C2F6O3 (P-1), at 3 gigapascals
functional: rVV10
lowest Γ-point phonon frequency excluding acoustic modes (imaginary reported as negative): 53.78 1/cm

MgAg2GeS4 (I-4), on the lattice of MgAg2SnS4
functional: PBEsol
lowest Γ-point phonon frequency excluding acoustic modes (imaginary reported as negative): 39.52 1/cm

intermetallic NiCo3 (Pm-3m)
functional: EAM (force field)
mean atomic volume: 11 Å^3/atom

RuIrGe2 (P4/mmm), on the lattice of RuNiGe2
functional: PBEsol
basal-plane resistivity scaling figure of merit (ρ0λ): 7.893 10⁻¹⁶ Ω m²
ρ0λ along c: 9.441 10⁻¹⁶ Ω m²